DFT results

| Crystal | System | Method | Remark | Result |
|---|---|---|---|---|
| Co at the Σ13 (431)[-111] symmetric tilt grain boundary in fcc Cu | one solute atom per 0.98 nm² | DFT (PBEsol) | only its sign in r2SCAN was checked against measurements | Rice-Wang change in the work of separation per solute atom (negative if embrittling) (solute left where the cleavage finds it) 0.35 eV |
| H-doped Σ9 (221)[1-10] symmetric tilt grain boundary in bcc Mo | one solute per 0.89 nm² of boundary area | DFT (PBEsol) | only its sign in r2SCAN was checked against measurements | Rice-Wang change in the work of separation per solute atom (negative if embrittling) (solute at its most stable site on either fracture surface) -0.41 eV |